Calculated properties

reduced-density amorphous InGaZnO4 (ρ = 5.24 g cm⁻³), O atom (bonded to 1 In, 1 Ga and 1 Zn at 1.88 to 2.01 Å), defect-free, quenched sample 3 by r2SCAN with semicore states (remark: such values missed their lab check; a learned potential made the glass) => ¹⁷O quadrupolar coupling constant C_Q 5.78 MHz